Computed values

Task: estimate the r2SCAN result for AuAg2Sn4 (C2/m) (+3% biaxial strain in the (001) plane).
Answer: electronic DOS in a window of about ±0.2 eV centered on the Fermi energy 0.410 states/eV per atom, strain energy 11.02 meV per atom and mean biaxial stress (tension positive) 2.325 GPa

Task: estimate the r2SCAN+D3(BJ) result for C10H10Au2Cl2N2S2 (P-1) (remark: doubtful).
Answer: electron effective mass 3.95 m_0

Q: What does WC give for TiIr (Pmma) (remark: doubtful)?
A: The optical constant k at λ = 589 nm is 3.625.

Task: estimate the HSE06 result for CuPN2 (I-42d) (-2.4% biaxial strain in the (001) plane).
Answer: volume per atom 9.3 Å³ per atom

Q: What does PBEsol give for BeCdSnO4 (P-42c)?
A: The ΔEf is -1.71 eV per atom.

Task: estimate the LDA result for ordered W0.75Mo0.25S2 (Imm2) (-2% biaxial strain in the (010) plane) (remark: doubtful).
Answer: electron effective mass 0.51 m_0

Task: estimate the PBEsol result for Ti2RuC (P63/mmc).
Answer: volume per atom 12.3 Å³ per atom

Task: estimate the HSE06 result for magnesium fluorotitanate (MgTiF6) (P-31c) (-3% uniaxial strain along [0001]).
Answer: ⟨ε⊥⟩ 0.595 %

Q: What does PET-OMAD-S (machine-learned potential) give for Hf3Zr3Ta2N2 (Fmmm) (remark: without LO-TO splitting)?
A: The highest optical phonon frequency at Γ is 587 cm^-1.

Q: What does SevenNet-0 (machine-learned potential) give for Ti2Cr6C4AsP3 (Cm)?
A: The lowest optical phonon frequency at Γ (imaginary shown as negative) is 80.01 cm^-1.

Task: estimate the rev-vdW-DF2 result for Cd3Sn4GeO8 (Pm) (at 3 GPa).
Answer: theoretical E_gap 0.24 eV

Q: What does r2SCAN+D3(BJ) give for NbSeSH (R3m) (-3% uniaxial strain along [11-20]) (remark: doubtful)?
A: The electron effective mass is 0.68 m_0.

Task: estimate the LDA (VWN) result for Fe2TlTe3 (Cmcm) (spins parallel).
Answer: magnetization M 0.54 Bohr magnetons per atom

Q: What does PET-MAD-S 1.6 (machine-learned potential) give for V2Pt3 (Immm)?
A: The ΔEf is -0.57 eV per atom.

Task: estimate the PBEsol result for V2Pt3Zn (P4/mmm) (+1.6% biaxial strain in the (110) plane).
Answer: volume per atom 14.0 Å³ per atom

Q: What does r2SCAN give for TaNb2Ni2Al7 (Cm) (-3% uniaxial strain along [010])?
A: The electronic DOS in a window of about ±0.4 eV centered on the Fermi energy is 0.557 states/eV per atom, the strain energy is 12.43 meV per atom and the uniaxial stress (+ tensile, − compressive) is -9.198 GPa.

Q: What does r2SCAN-L give for YTiZr6Cu4 (I4mm)?
A: The electronic DOS in a window of about ±0.4 eV centered on the Fermi energy is 0.769 states/eV per atom.

Task: estimate the LDA+SOC result for Cs2AgAuSe2 (P-6m2).
Answer: elastic constant C13 17.77 GPa, elastic constant C33 47.75 GPa, elastic constant C44 15.83 GPa, νH 0.308, isotropic aggregate VP 3.058 km/s and isotropic aggregate VS 1.610 km/s

Q: What does PBEsol give for ZrAl6 (C2/m)?
A: The mean distance d_avg of the 12 nearest atoms from the Zr site is 2.918 Å.

Task: estimate the MACE-MPA-0 (machine-learned potential) result for NaLiRu2S6 (C2) (remark: without LO-TO splitting).
Answer: highest optical phonon frequency at Γ 428 cm^-1

Task: estimate the PBEsol+DMFT result for CrPt2Cd (P4/mmm).
Answer: max. long-lived d moment (PM state) 3.457 Bohr magnetons and maximum short-time (τ = 0) d-shell moment 3.710 Bohr magnetons

Q: What does MS-B86bl give for CoNi2Ga (P4/mmm)?
A: The electronic DOS in a window of about ±0.2 eV centered on the Fermi energy is 0.559 states/eV per atom, the average electron speed at the Fermi level is 2.774 10⁵ m/s, the spin polarization near the Fermi level is -62.93 % and the maximum site-projected spin moment is 1.700 Bohr magnetons.

Task: estimate the r2SCAN+D3(BJ) result for Hf2PtS6 (R-3).
Answer: elastic constant C33 34.74 GPa, elastic constant C44 9.34 GPa and νH 0.271

Task: estimate the r2SCAN+D3(BJ) result for SrPbF6 (R-3) (remark: doubtful).
Answer: direction-averaged hole mass mh (harmonic mean) 2.626 m_0